Simulation summary

Crystal, Space group, Functional, Result
VNb3As4Te4, No. 5, r²SCAN, ρ_calc 7.418 g cm⁻³; average nearest-neighbour interatomic distance 2.708 Å; lattice parameter along the a axis 6.554 Å; b-axis lattice constant 12.85 Å; cell length c 6.556 Å; interaxial angle β in the conventional cell 112.4 deg
Os6TiTa2Mg3, No. 65, PBEsol, atomic volume 15 Å3/atom